DFT results

Q: What does r²SCAN give for AlNaO4Ti in #26?
A: The volume is 9.7 Å³/atom.

In experiments on OPb (Pbcm), the band gap is 2.8 eV (massicot (β), approximate value).
Task: estimate the an optimally tuned hybrid with spin-orbit coupling result for β-OPb.
Answer: computed band gap 2.96 eV